r2SCAN+rVV10//rev-vdW-DF2 run on reaction Ti(CH3)Cl3* → Ti(CH2)Cl3* + H* on Al-terminated γ-TiAl(110) precovered with 17.5 Al per nm², 1.37 nm² of surface per periodic cell (remark: the same calculation in rev-vdW-DF2 missed its lab check on clean surfaces' barriers; DFT didn't follow the whole path; the slab's lower magnetic state isn't used) finished: energy of the transition state relative to the gas-phase reactant = 0.02 eV, energy of the transition state less that on the clean surface, both relative to the gas = 1.05 eV
optB88-vdW//rev-vdW-DF2 run on dissociation of adsorbed SiCl4 into adsorbed SiCl3 and adsorbed Cl on the Si-terminated (10-12) surface of TaSi2 precovered with 7.9 Cl per nm², 1.53 nm² of surface per periodic cell (remark: the same calculation in rev-vdW-DF2 missed its lab check on clean surfaces' barriers; the layer has a lower arrangement that the search missed; the barrier may be too high, as the path starts above the reactants' lowest state; the surface itself rearranges; counts from the reactant's rearranged layer; the top may be too high, as its layer is in a higher form than the reactant's; may include a further rebuilding of the surface; DFT didn't follow the whole path) finished: energy of the transition state relative to the gas-phase reactant = 1.67 eV, energy of the transition state less that on the clean surface, both relative to the gas = 1.65 eV